First-principles data

We ran r²SCAN (CP2K, on a learned potential's structure) on the Ru (101̄3) grain boundary (structure 2) with interstitial S at site 1 and substitutional S at the loose site and found that its specific resistance γ_R is 0.7683 fΩ m². We ran r²SCAN (VASP) on O* on +3%-strained Be_ML/Ni/Be(0001) and found that its O chemisorption energy at 1/4 ML is -4.39 eV, its differential O adsorption energy from 1/4 to 1/2 ML is -4.11 eV and its O adsorption energy (θ = 1/2 → 1 ML) is -3.02 eV.